With DFT-r2SCAN, we obtain for Ru2FeHf (space group Fm-3m) a formation energy of -0.35 eV per atom.
With DFT-r2SCAN, we obtain for BaAuPb (space group P-6m2) a density of 9.55 g/cm³, a cohesive energy of 3.48 eV/atom and a states at Fermi level of 0.23 per eV per atom.
With DFT-r2SCAN, we obtain for In2RhLi (space group Fm-3m) a magnetic moment of 0.00 μB per atom.
Calculations on La4O5 (space group P-3m1) with DFT-r2SCAN yield a calculated band gap of 0.47 eV.
With DFT-r2SCAN, we obtain for Cd4HgO5 (space group Cm) a calculated band gap of 0.34 eV.
With r2SCAN+rVV10, we obtain for TaTlO3 (space group R3m) a volume of 14.9 Å³ per atom.
Calculations on U5BP2S2 (space group R-3m) with DFT-r2SCAN yield a density of 10.18 g/cm³ and a states at Fermi level of 0.74 per eV per atom.
Calculations on Ba2SnWO6 (space group R3) with r2SCANh yield a magnetic moment of 0.00 μB per atom.